Simulation summary

r²SCAN predicts that C on As's site next to Te on As's site in zinc-blende GaAs [F-43m] (charge 0) has a Ga Bader charge (mean of 2 atoms, 5.1 Å from defect centre) of 0.67 e, an As Bader charge (mean of 4 atoms, 5.2 Å from defect centre) of -0.68 e, a Q_As (Bader, single atom at r = 5.9 Å from the defect centre) of -0.67 e and a Q_As (Bader, single atom at r = 6.1 Å from the defect centre) of -0.66 e.
r2SCAN+rVV10 predicts that one He atom in non-crystalline MgAl2O4 (lowest-energy interstitial site of one cell, centre 2.48 Å from the nearest pristine host atom, shortest contact with the host He···O 2.54 Å, static configuration) (remark: a learned potential made the glass) has a QTAIM charge of He of -0.03 e, a largest shift in position of a host atom of 0.08 Å and a strain energy of the glass network of 0.01 eV.
r²SCAN predicts that a nearest-neighbor O(As)–Si(Al) pair in zinc-blende AlAs (charge 0, C3v symmetry, local vibrational mode: the 8th highest of 8, 2-fold degenerate, in a phonon gap) has a mode kinetic energy fraction on the 3rd-largest contributor of 3 nearby As atoms of 0.03.
r2SCAN + T-matrix and Boltzmann transport gives the W(C) defect in diamond (C) (off-centre W configuration with q = +2, phonon–electron scattering omitted) (remark: this method missed its lab check on dopants that give free carriers; rough, as it's largely extrapolated to long waves) a lattice thermal conductivity at 300 K for a defect concentration of 1 × 10²¹ cm⁻³ of 71.4 W/(m·K).
PBEsol on HSE06 geometries predicts that a nearest-neighbor Ga(Si)–F(i) pair in 4H-SiC [#186] (4H polytype, charge -1, spin 1/2, on the hexagonal site of Si, about C1 symmetry, nucleus: C with 3 Si at 1.85 to 1.87 Å and 1 Ga at 1.93 Å, 3.45 Å from the atom with the most spin) (remark: this charge is never the stable one) has a ¹³C Fermi contact term a of 8.44 MHz, a ¹³C anisotropic hyperfine parameter b (A∥ = a + 2b) of 5.59 MHz and a site spin magnetisation (Voronoi-cell integration) of 0.052 electrons.
CCSD(T)//ωB97X-D3(BJ) predicts that the gas-phase ligand exchange AlH2F + SiH4 → AlH3 + SiH3F (remark: not checked against measurements) has a ΔH of reaction at 298 K of 65.8 kJ/mol.
ωB97M-V/SMD//B3LYP-D4 predicts that the second transition-state structure of F⁻-induced Si-N bond rupture in aqueous Si(OH)3-NHSi(NH2)3 (Si₃N₄ cluster) (3 further explicit waters, etchant at 1 mol/L, associative path; at this point: 2 H transfers) has a bond order (Wiberg) of the Si–N linkage to the departing fragment of 0.51, a q_IAO(central Si) of 1.87 e and an IAO atomic charge on the departing N atom of -1.07 e.
HSE06 on r2SCAN geometries predicts that an O atom (bonded to 3 In; to 4 In without the defect; 2.92 Å from the defect) at an O vacancy (charge +2; the missing O was bonded to 2 In and 1 Ga; nearest metals In at 1.4 Å, In at 2.5 Å, Zn at 2.9 Å, Ga at 3.0 Å and Zn at 3.3 Å) in a-In–Ga–Zn–O with cation ratio In:Ga:Zn = 5:1:3 (remark: such values missed their lab check; a learned potential made the glass; includes a lasting rearrangement of the glass) has a C_Q (e²qQ/h) of ¹⁷O of 5.26 MHz.
HSE06 on r2SCAN geometries predicts that an O atom (bonded to 1 In and 3 Zn; 3.04 Å from the defect) at an O vacancy (charge 0; the missing O was bonded to 2 In and 2 Zn; nearest metals In at 1.8 Å, Zn at 1.8 Å, Zn at 2.5 Å, In at 2.7 Å and Zn at 3.1 Å) in amorphous oxide of In and Zn in the atomic ratio 1:2 (remark: such values missed their lab check; a learned potential made the glass) has a C_Q (e²qQ/h) of ¹⁷O of 2.02 MHz.
transition-state theory on HSE06-D3(BJ)//r2SCAN+rVV10 predicts that the etch step (*Si)2(*SiI)SiI + H2O(g) → (*Si)2(*SiI)Si(OH) + HI(g) (H2O replacing I) on I/Si(100)-(2×1) with I-Si-Si-I dimers (periodic slab with a lateral area of 1.18 nm²) (remark: r2SCAN+rVV10 missed its lab check on barriers; a higher saddle may lie on the way; includes the strain of a crowded layer) has a log10(r/s⁻¹) for barrier crossing per vacant site from the gas at 1 Torr and 25 °C of -13.8, a log10(r/s⁻¹) for barrier crossing per vacant site from the gas at 1 Torr and 250 °C of -7.3, a log10(r/s⁻¹) for barrier crossing per vacant site from the gas at 1 Torr and 600 °C of -3.8, a log10(k/s⁻¹) for barrier crossing from the adsorbed state at 25 °C of -8.2 and a log10(k/s⁻¹) for barrier crossing from the adsorbed state at 250 °C of -0.9.
rev-vdW-DF2 predicts that Co(CO)3(NO) adsorbed on Co/Si-terminated CoSi(100) precovered with 6.8 Cl per nm² (1.17 nm² cell) (remark: a rough estimate, and no saddle; the path's top lies elsewhere) has an energy required to push the molecule through the adsorbed layer, relative to the gas of 0.81 eV.
PBE0-D3(BJ)//ωB97X-D3(BJ) predicts that the gas-phase adduct of PtCl2(CO)2 with HF preceding oxidative addition to form PtHCl2F(CO)2 (spin singlet) (remark: not checked against measurements) has an enthalpy change from the free reactants at 298 K of -25.2 kJ/mol.
RPBE//r2SCAN+rVV10 predicts that the reaction O-H* + SnMe4 → O-SnMe3* + CH4 (first ligand exchange) on (101) surface of α-cristobalite SiO2 with 4.9 Q³ silanols per nm² (periodic cell with a 1.63 nm² cross section) (remark: r2SCAN+rVV10 missed its lab check on barriers) has an E_act (adsorbed reactants → TS) of 1.34 eV, an energy of the transition state with respect to the infinitely separated reactants of 1.60 eV, a transition-state energy relative to the adsorbed products of 2.15 eV and an overall E_a (max. rise from any state to a later state, incl. desorption) of 1.60 eV.
r2SCAN+rVV10//rev-vdW-DF2 gives the reaction Al(CH3CH(CH2)CH3)2(dmap)* → Al(CH3CH(CH2)CH3)2* + dmap* on Al-terminated NiAl(100) (dmap: 1-dimethylamino-2-propoxide) (remark: this method puts whole depositions too far uphill) an energy of reaction with all species adsorbed separately of -0.11 eV.
r²SCAN gives a Zn atom (bonded to 4 O; 3.70 Å from the defect) at interstitial H (charge +1; as a hydroxyl; nearest metals Ga at 2.5 Å, Zn at 2.6 Å, In at 3.0 Å, Zn at 3.0 Å and Zn at 3.1 Å) in amorphous In-Ga-Zn oxide (In:Ga:Zn = 1:3:6) (remark: not checked against measurements; a learned potential made the glass; without the cell's charged background, about 0.2 eV higher per unit of positive charge; with the core hole its sign may differ) an initial-state zinc 1s core-electron binding energy minus its mean value in the film without defects of -0.17 eV and an initial-state Zn 1s core-level shift (CLS) from the same atom's binding energy in the pristine structure of 0.06 eV.
PBEsol on HSE06 geometries predicts that a nearest-neighbor Sc(Zr)–H(i) pair in monoclinic ZrO2 [#14] (charge -1, spin 1/2, about C1 symmetry, nucleus: O with 4 Zr at 2.14 to 2.29 Å, 2.21 Å from the atom with the most spin) (remark: this charge is never the stable one) has a ¹⁷O A_iso of 1.72 MHz, a uniaxial hyperfine constant b of the oxygen-17 nucleus (A∥ = a + 2b) of -5.16 MHz, an electric quadrupole interaction constant eQV_zz/h of O-17 of -0.49 MHz and a site spin magnetisation (Voronoi-cell integration) of 0.058 electrons.
r2SCAN+rVV10 predicts that a slab model of the monoclinic Hf0.5Zr0.5O2 (-111) surface (P21/c, free-standing, 6 cation layers) (Hf and Zr in alternate planes, bare, doped with 1 Y for Hf and 1 interstitial H per 44 Å² cell, dopants in the middle layers) (remark: not checked against measurements) has a mean CN_eff(Y) of 6.8, an average bond length around yttrium of 2.255 Å, an average Bader charge on the yttrium atoms of 2.23 e, a minimum Y–H distance of 2.68 Å and a mean change in the vectors of bonds distant from the dopant sites of 0.02 Å.
r²SCAN predicts that an ordered alloy with bismuth at a site fraction x = 1/16 on the germanium sublattice of Ge [#227] (F-43m Ge15Bi cell, zero net charge, [111] tensile loading, transverse and shear stresses relaxed) (remark: the structure may change to another form before the highest stress; on a coarse k-mesh that may miss the band edges) has a band gap at the r2SCAN peak stress (highest occupied to lowest unoccupied level, zero if the solute adds carriers) of 0.00 eV.
LAK on r2SCAN geometries predicts that MgZnO2 (Pmc21) with Ce on 12.5% of the Zn sites (2.6×10²¹ cm⁻³) (ordered alloy, periodic array of neutral dopants, at the undoped r2SCAN lattice, no spin-orbit coupling) (remark: the same calculation in HSE06 missed its lab check) has a rigid-band optical effective mass of the undoped host along the a axis at the same electron density of 0.587 mₑ, an electron optical effective mass along b from the rigid bands of the pristine host at equal carrier density of 0.606 mₑ and an optical effective mass along the c axis (undoped host, rigid bands, same electron concentration) of 0.596 mₑ.
RPBE on r2SCAN geometries gives one impact of a neutral 5 eV Cl atom on bare W(110) (incident along the normal, on a line that passes 0.87 Å from W at the top and 0.84 Å from W 2.1 Å below the top, slab at 0 K) (remark: not checked against measurements; a longer run might end differently; one trajectory, not a mean) a lasting energy change of the relaxed slab holding the Cl and whatever left it, at rest, relative to the untouched slab and the free projectile of -3.59 eV.
G0W0@ωB97X-D3(BJ)//ωB97X-D3(BJ) predicts that gaseous SiH2(iPr) (name: dihydrido(isopropyl)silicon) (remark: not checked against measurements) has an electron binding energy of occupied level 1, numbered downward from the highest with degenerate levels taken together of 8.3 eV, an electron binding energy of occupied level 2, numbered downward from the highest with degenerate levels taken together of 10.7 eV, an electron binding energy of occupied level 3, numbered downward from the highest with degenerate levels taken together of 10.9 eV, an electron binding energy of occupied level 4, numbered downward from the highest with degenerate levels taken together of 12.1 eV, an electron binding energy of occupied level 5, numbered downward from the highest with degenerate levels taken together of 12.3 eV and an electron binding energy of occupied level 6, numbered downward from the highest with degenerate levels taken together of 12.5 eV.
PBEsol ΔSCF on r2SCAN+rVV10 geometries gives a surface Cl atom (bonded to Al of the adsorbate; 0.5 Å below the adsorbate-free surface's top heavy atom) beside reacted AlMe3 (split into C2H6AlCl (with Cl from the slab, on Cl) and CH3 (on Si)) on (2×1)-reconstructed Si0.5Ge0.5(100) with each dimer atom capped by a single Cl (areal coverage of 0.82 per square nanometer) (remark: its lab check passed, but had no case like this; one random arrangement of the alloy; other products may be lower) a Cl 2p3/2 binding energy (referenced to the vacuum level of the adsorbate-free surface, calibrated to one measured line) of 203.91 eV.
RPBE//rev-vdW-DF2 gives the reaction Ru(cymene)(chd)(g) + 5 CH3CH2OH(g) → Ru(s) + 5 CH3CHO(g) + 8 C2H4(g) (chd: 1,3-cyclohexadiene, cymene: p-cymene) (remark: this method missed its lab check, putting depositions too far uphill) a reaction energy (electronic) of 4.93 eV, a free energy of reaction, ΔG_r, at 200 °C and a partial pressure of 1 bar for each gas of -1.87 eV, a free energy of reaction, ΔG_r, at 300 °C and a partial pressure of 1 bar for each gas of -3.10 eV and a free energy of reaction, ΔG_r, at 400 °C and a partial pressure of 1 bar for each gas of -4.31 eV.
r²SCAN gives the Se(O) defect in hafnon (HfSiO4) a nearest-neighbour Se–Si distance, charge state +1 of 2.14 Å, a selenium displacement from the lattice site in the +1 charge state of 0.45 Å, a nearest-neighbour Se–Si distance, charge state 0 of 2.08 Å, a selenium displacement from the lattice site in the 0 charge state of 0.43 Å, a nearest-neighbour Se–Si distance, charge state -2 of 2.40 Å and a selenium displacement from the lattice site in the -2 charge state of 0.31 Å.